DD-PBE0 on HSE06 geometries predicts that Nb incorporated on the Hf sublattice adjacent to Sn incorporated on the Hf sublattice (NbHf–SnHf) in baddeleyite-type HfO2 (charge 0, spin 1/2, about C1 symmetry, nucleus: Hf with 7 O at 2.05 to 2.26 Å, 4.04 Å from the atom with the most spin) (remark: hardly checked against measurements for such a metal; the isotropic part lacks core polarization) has a ¹⁷⁷Hf Fermi contact hyperfine interaction of 5.38 MHz and an axial part (A∥ − A_iso)/2 of the ¹⁷⁷Hf hyperfine tensor of 0.55 MHz.